GeO2 [C2] | r²SCAN (remark: signs depend on the cell's orientation) | piezoelectric strain coefficient (d34): 8.4 pC/N | piezoelectric strain coefficient (d36): 2.5 pC/N